First-principles data

| crystal | space group | method | result |
|---|---|---|---|
| Cu2BSe3 | Cmc2_1 | r2SCAN meta-GGA | imaginary part of the dielectric constant due to interband transitions at 3 eV 1.7; imaginary part of the dielectric constant due to interband transitions at 5 eV 7.7 |
| Ti3InAl2 | P4/mmm | r2SCAN meta-GGA | imaginary part of the dielectric constant due to interband transitions at 0.5 eV 41; imaginary part of the dielectric constant due to interband transitions at 0.75 eV 39; imaginary part of the dielectric constant due to interband transitions at 1 eV 26; imaginary part of the dielectric constant due to interband transitions at 1.25 eV 21; imaginary part of the dielectric constant due to interband transitions at 1.5 eV 19; imaginary part of the dielectric constant due to interband transitions at 2 eV 17 |
| CaAgAuZn2 | Imm2 | r2SCAN meta-GGA | imaginary part of the dielectric constant due to interband transitions at 0.5 eV 92; imaginary part of the dielectric constant due to interband transitions at 0.75 eV 57; imaginary part of the dielectric constant due to interband transitions at 1 eV 42; imaginary part of the dielectric constant due to interband transitions at 1.25 eV 27; imaginary part of the dielectric constant due to interband transitions at 1.5 eV 19; imaginary part of the dielectric constant due to interband transitions at 2 eV 8.9 |
| PrNiP | P6_3/mmc | r2SCAN meta-GGA | imaginary part of the dielectric constant due to interband transitions at 3 eV 7.7; imaginary part of the dielectric constant due to interband transitions at 5 eV 8.3 |
| Ta3W | Cmcm | r2SCAN meta-GGA | imaginary part of the dielectric constant due to interband transitions at 0.5 eV 84; imaginary part of the dielectric constant due to interband transitions at 0.75 eV 30; imaginary part of the dielectric constant due to interband transitions at 1 eV 14; imaginary part of the dielectric constant due to interband transitions at 1.25 eV 9.1; imaginary part of the dielectric constant due to interband transitions at 1.5 eV 9.1; imaginary part of the dielectric constant due to interband transitions at 2 eV 12 |
| Rh5Zn2SiB2 | P4/mbm | r2SCAN meta-GGA | imaginary part of the dielectric constant due to interband transitions at 3 eV 12; imaginary part of the dielectric constant due to interband transitions at 5 eV 8.6 |
| hexagonal close-packed technetium | - | r2SCAN meta-GGA | imaginary part of the dielectric constant due to interband transitions at 0.5 eV 101; imaginary part of the dielectric constant due to interband transitions at 0.75 eV 76; imaginary part of the dielectric constant due to interband transitions at 1 eV 49; imaginary part of the dielectric constant due to interband transitions at 1.25 eV 37; imaginary part of the dielectric constant due to interband transitions at 1.5 eV 35; imaginary part of the dielectric constant due to interband transitions at 2 eV 38 |
| Ca2Rh4GeSb3 | P-4m2 | r2SCAN meta-GGA | imaginary part of the dielectric constant due to interband transitions at 0.5 eV 64; imaginary part of the dielectric constant due to interband transitions at 0.75 eV 51; imaginary part of the dielectric constant due to interband transitions at 1 eV 40; imaginary part of the dielectric constant due to interband transitions at 1.25 eV 27; imaginary part of the dielectric constant due to interband transitions at 1.5 eV 18; imaginary part of the dielectric constant due to interband transitions at 2 eV 10 |